Formula  System  Functional  Remark  Mo 3d5/2 core-level binding energy (CLBE, Fermi-level reference, aligned to one measured peak) [eV]  Mo 3d5/2 CLS relative to the substrate component [eV]
adsorbate-free Mo (110) facet  surface Mo atom (bonded to 10 Mo, and to 2 O of the adsorbate; 0.1 Å above the adsorbate-free surface's top heavy atom) beside intact adsorbed hexafluoroacetylacetone (enol), areal coverage of 0.89 per square nanometer  PBEsol ΔSCF on r2SCAN+rVV10 geometries  its lab check passed, but had no case like this  228.01  0.11